Simulation summary

PBEsol+DMFT gives 1T-titanium diselenide a largest persistent d-electron local moment in the paramagnet of 0.040 μB, a largest unscreened (instantaneous) d-shell local moment of 1.471 μB and a QP mass enhancement of 1.093.
PBEsol+DMFT predicts that Co2MnNiB2 [Fmm2] has a largest persistent d-electron local moment in the paramagnet of 2.608 μB and a largest unscreened (instantaneous) d-shell local moment of 3.017 μB.
PBEsol+DMFT gives triclinic CuAgSe4O10 [P-1] a largest persistent d-electron local moment in the paramagnet of 0.764 μB and a largest unscreened (instantaneous) d-shell local moment of 0.930 μB.
PBEsol+DMFT gives orthorhombic Ti2HfSn intermetallic [Cmcm] a largest persistent d-electron local moment in the paramagnet of 0.170 μB, a largest unscreened (instantaneous) d-shell local moment of 1.667 μB and a QP mass enhancement of 1.172.
PBEsol+DMFT predicts that trigonal lead manganese oxide (PbMn2O6) [P-31m] (remark: not the ground state) has a largest persistent d-electron local moment in the paramagnet of 2.887 μB and a largest unscreened (instantaneous) d-shell local moment of 3.099 μB.
PBEsol+DMFT gives trigonal W2Mo2S7Se [P3m1] (under biaxial strain of -1.5% in the (0001) plane) a largest persistent d-electron local moment in the paramagnet of 0.050 μB and a largest unscreened (instantaneous) d-shell local moment of 1.731 μB.
PBEsol+DMFT predicts that hexagonal cadmium molybdenum nitride (CdMoN2) [P63/mmc] has a largest persistent d-electron local moment in the paramagnet of 0.000 μB, a largest unscreened (instantaneous) d-shell local moment of 1.666 μB and a QP mass enhancement of 1.056.
PBEsol+DMFT predicts that NiZnGa [Amm2] has a largest persistent d-electron local moment in the paramagnet of 0.041 μB, a largest unscreened (instantaneous) d-shell local moment of 0.945 μB and a QP mass enhancement of 1.139.
PBEsol+DMFT predicts that rhombohedral NiAgCu3 intermetallic [R3m] has a largest persistent d-electron local moment in the paramagnet of 0.312 μB, a largest unscreened (instantaneous) d-shell local moment of 1.008 μB and a QP mass enhancement of 1.767.
PBEsol+DMFT gives tetragonal Ba2MnZn2As2O2 [I4/mmm] (under biaxial strain of -1% in the (001) plane) a largest persistent d-electron local moment in the paramagnet of 4.688 μB and a largest unscreened (instantaneous) d-shell local moment of 4.718 μB.
PBEsol+DMFT gives Pb2Fe2OS2F2 [I4/mmm] (-2% biaxial strain in the (001) plane) a largest persistent d-electron local moment in the paramagnet of 3.755 μB and a largest unscreened (instantaneous) d-shell local moment of 3.792 μB.
PBEsol+DMFT predicts that trigonal scandium iron selenide (Sc5FeSe6) [P-31m] (remark: not the ground state) has a largest persistent d-electron local moment in the paramagnet of 2.589 μB and a largest unscreened (instantaneous) d-shell local moment of 2.722 μB.
PBEsol+DMFT gives orthorhombic calcium cobalt gold germanide (CaCoAuGe2) [F222] a largest persistent d-electron local moment in the paramagnet of 0.786 μB, a largest unscreened (instantaneous) d-shell local moment of 1.530 μB and a QP mass enhancement of 2.316.
PBEsol+DMFT predicts that rhombohedral chromium nitride (Cr3N2) [R-3m] (under uniaxial strain of -2.4% in the [1-100] direction) has a largest persistent d-electron local moment in the paramagnet of 0.282 μB, a largest unscreened (instantaneous) d-shell local moment of 1.951 μB and a QP mass enhancement of 1.378.
PBEsol+DMFT predicts that hexagonal Ti3IrRhIn3 intermetallic [P-6] has a largest persistent d-electron local moment in the paramagnet of 0.118 μB, a largest unscreened (instantaneous) d-shell local moment of 1.595 μB and a QP mass enhancement of 1.155.
PBEsol+DMFT predicts that orthorhombic CaNiZn intermetallic [Imma] has a largest persistent d-electron local moment in the paramagnet of 0.053 μB, a largest unscreened (instantaneous) d-shell local moment of 0.912 μB and a QP mass enhancement of 1.156.